DFT results

formula, symmetry, system, theory, remark, result
CsNaTiO3, "Cmcm, #63", "Br atom occupying an O lattice site (6-fold site), 1/24 substitution", LDA, -, total spin magnetic moment of the cell 1 Bohr magnetons; maximum atom-resolved spin moment 0.875 Bohr magnetons
D03 Cu3Al, -, "Cr atom occupying a Cu lattice site (next to 4 Al and 4 Cu), 1/24 substitution", HSEsol, doubtful, total spin magnetic moment of the cell 3.967 Bohr magnetons
K3Ir2O6, "R-3, #148", "neutral missing Ir atom (site 2 of 3), 44-atom supercell", TM, "doubtful: the run may have ended in a false, metastable or unconverged electronic or spin state", total spin magnetic moment of the cell 8.919 Bohr magnetons
double perovskite NaLa2RuO6, -, "Rh atom occupying a Ru lattice site, 1/4 substitution", MS0, not the ground state, total spin magnetic moment of the cell 11 Bohr magnetons; maximum atom-resolved spin moment 2.037 Bohr magnetons